DFT results

| formula | system | functional | remark | transition level above valence band of 4H-SiC (+2/+1) [eV] | transition level above valence band of 4H-SiC (+1/0) [eV] | transition level above valence band of 4H-SiC (0/-2) [eV] |
|---|---|---|---|---|---|---|
| near-interface V_C at SiO<sub>2</sub>/4H-SiC(11-20) | 4-fold Si-coordinated site in 4H-SiC, 5.3 Å away from interface 1 | HISS | one site in one model; the same calculation in HSE06 missed its lab check | 1.88 | 1.96 | 3.17 |